{"compound": "Ti3MnFe2N", "space_group": "F-43m", "system": "double counting: fixed, bands: pbesol, kelvin: 600", "method": "PBEsol+DMFT at 600 K with a fixed double counting, paramagnetic", "paramagnet's gap by DMFT [eV]": 0.0, "mass enhancement by DMFT": 2.00, "electronic heat capacity coefficient γ by DMFT, per formula unit [mJ/(mol K²)]": 66.7, "paramagnet's largest lasting local moment along one axis by DMFT [μB]": 1.25, "largest instantaneous local moment along one axis by DMFT [μB]": 2.42}